CeRu2Si2 [I4/mmm] was studied in DFT (r2SCAN) (remark: without LO-TO splitting), where its highest zone-center phonon equals 393 cm-1.
Within PBE+D3(BJ), zirconium tetrachloride [P2/c] ((010) in-plane biaxial strain of -2.4%) (remark: without LO-TO splitting) is found to have a highest zone-center phonon of 401 cm-1.
Within SevenNet-l3i5 (machine-learned potential), SbB2N3 [Cmc21] (remark: without LO-TO splitting) is found to have a highest zone-center phonon of 997 cm-1.
Within MACE-MPA-0 (machine-learned potential), Sr3GeSe [P3m1] (remark: without LO-TO splitting) is found to have a highest zone-center phonon of 180 cm-1.